DFT results

## NiTe2 [P63/mmc]
DFT-PBE results
remark: doubtful: it includes the strain energy of another functional's geometry
energy difference ΔE with respect to the Pa3̄ phase: 61.77 meV per atom